B₂S₂O₉(0 0 1) (space group C2, No. 5), O termination above SO, from the bulk band edges
functional: r2SCAN+rVV10
VBM depth below vacuum: 9.87 eV

In₂F₃(1 0 0) (space group C2/m, No. 12), In termination above F
functional: DFT (r2SCAN)
surface energy: 0.12 J/m²